DFT results

With EAM (force field), we obtain for the (100) surface plane of tetragonal Ag₅Au₃ [I4̄m2, #119] (10.2 Å thick film) a specific surface energy of 1.02 J m-2.
With PBEsol+U, we obtain for the (010) surface of NbVO5 [P21/m] (9.2 Å film) (remark: doubtful: it includes the strain energy of another functional's geometry) a specific surface energy of 0.84 J m-2.
Calculations on the (110) surface plane of NaCl-type cerium monoantimonide (11.1 Å thick film) with HISS (remark: doubtful: it includes the strain energy of another functional's geometry) yield a specific surface energy of 1.08 J m-2.
Calculations on the (110) surface plane of cubic AlAu₂Zr [Fm3̄m, #225] (9.3 Å thick film) with LDA (remark: doubtful: it includes the strain energy of another functional's geometry) yield a specific surface energy of 1.57 J m-2.
Calculations on the (100) surface of TiNi2Al5 [I4/mmm] (9.8 Å film) with HSE12s (remark: doubtful: it includes the strain energy of another functional's geometry) yield a specific surface energy of 1.92 J m-2.
With HSE06, we obtain for the (100) surface plane of monoclinic MnCaF₆ [C2/m, #12] (7.8 Å thick film) a specific surface energy of 0.28 J m-2.
Calculations on the (112̄0) surface plane of hexagonal InNbS₂ [P6̄m2, #187] (8.2 Å thick film) with HSE06 (remark: doubtful: it includes the strain energy of another functional's geometry) yield a specific surface energy of 1.20 J m-2.
With MS0, we obtain for the (100) surface plane of orthorhombic Sn₂Ge₃C [Imm2, #44] (9.7 Å thick film) (remark: doubtful: it includes the strain energy of another functional's geometry) a specific surface energy of 0.59 J m-2.
Calculations on the (001) surface of Hf2TiNi2 [Immm] (8.4 Å film) with LDA (remark: doubtful: it includes the strain energy of another functional's geometry) yield a specific surface energy of 2.31 J m-2.
With r2SCAN+SOC, we obtain for the (112̄0) surface plane of hexagonal SnPdAg₂ [P6̄m2, #187] (7.5 Å thick film) (remark: doubtful: it includes the strain energy of another functional's geometry) a specific surface energy of 0.63 J m-2.
Calculations on the (112̄0) surface plane of rhombohedral Sn₄SbP₂ [R3̄m, #166] (10.2 Å thick film) with LDA (remark: doubtful: it includes the strain energy of another functional's geometry) yield a specific surface energy of 0.64 J m-2.
Calculations on the (11-20) surface of YFeGe2 [R-3m] (8.0 Å film) with MACE-MPA-0 (machine-learned potential) (remark: not the ground state) yield a specific surface energy of 1.12 J m-2.